Computed values

At the r2SCAN+D3(BJ)-ATM level, a carbon-for-nitrogen substitution (C_{N}) in La3NTe3 [C2/m] (1 of 4 replaced) shows a substitution energy of 3.91 eV.

According to r2SCAN meta-GGA, a germanium-for-silicon substitution (Ge_{Si}) (site 3 of 3) in Pt3RhCa2Si4 [C222] (1 of 12 replaced) has a substitution energy of 0.44 eV.

According to vdW-DF3-opt2, a selenium-for-aluminum substitution (Se_{Al}) in aluminium antimonide (AlSb) (1 of 27 replaced) (remark: doubtful: it includes the strain energy of another functional's geometry) has a substitution energy of 1.98 eV.

At the WC level, a magnesium-for-indium substitution (Mg_{In}) (next to 4 Ag and 6 Au) in In3Ag2Au3 [C2/m] (1 of 9 replaced) (remark: doubtful: it includes the strain energy of another functional's geometry) shows a substitution energy of -0.98 eV.

According to DFT-LDA, S substituting for As (site 3 of 4) in In3Al3N2As4 [P3m1] (1 in 12) (remark: doubtful: it includes the strain energy of another functional's geometry) has a substitution energy of -1.05 eV.

According to GGA-PBEsol, a mercury-for-boron substitution (Hg_{B}) in Ga3BAs4 [P1] (1 of 4 replaced) has a substitution energy of -0.27 eV.

At the GGA-PBEsol level, a silicon-for-phosphorus substitution (Si_{P}) (site 3 of 6) in Ga4In3P6As [Imm2] (1 of 12 replaced) shows a substitution energy of 1.63 eV.

At the SevenNet-l3i5 (machine-learned potential) level, an iron-for-tin substitution (Fe_{Sn}) in rock-salt stannous telluride (1 of 16 replaced) shows a substitution energy of 1.58 eV.

According to GGA-PBEsol, a vanadium-for-germanium substitution (6-fold site) in CaGe2O5 [Pbam] (1 of 8 replaced) has a substitution energy of -1.93 eV.

According to rev-vdW-DF2, an arsenic-for-selenium substitution (As_{Se}) in W3TaS6Se2 [Pmm2] (1 of 4 replaced) has a substitution energy of 1.57 eV.

According to HSE06 hybrid DFT, a ruthenium-for-magnesium substitution (Ru_{Mg}) in AlB2-type magnesium diboride (1 of 18 replaced) (remark: doubtful: it includes the strain energy of another functional's geometry) has a substitution energy of -1.06 eV.

At the r2SCAN+rVV10 level, Cl substituting for Se (site 1 of 5) in TaW3Se5Te3 [P3m1] (1 in 15) shows a substitution energy of 0.76 eV.

At the HSE06 hybrid DFT level, a lead-for-silicon substitution (Pb_{Si}) in C54-titanium disilicide (1 of 24 replaced) shows a substitution energy of 2.61 eV.

According to r2SCAN+rVV10, a cobalt-for-sulfur substitution (Co_{S}) in gallium monosulfide (GaS) [R-3m] (1 of 14 replaced) has a substitution energy of 4.59 eV.

At the HSE06 hybrid DFT level, a silver-for-indium substitution (Ag_{In}) in indium mononitride (InN) (1 of 18 replaced) (remark: doubtful: it includes the strain energy of another functional's geometry) shows a substitution energy of 5.06 eV.

At the r2SCAN+SOC level, a cadmium-for-magnesium substitution (Cd_{Mg}) (next to 1 Mg, 3 Ru and 12 Zn) in Zn8RuMg3 [P3m1] (1 of 9 replaced) shows a substitution energy of 0.75 eV.